Calculated properties

compound, space group, system, method, remark, work function [eV]
Mg2ScSn3(010) slab, #65, thickness t = 7.1 Å, BEEF-vdW, doubtful, 4.14
CoCu4, -, "(0001)-oriented slab, ≈10-Å-thick layer, film plane {111} in the underlying cubic frame, outermost Cu exchanged for Fe", DFT (PBEsol), -, 5.29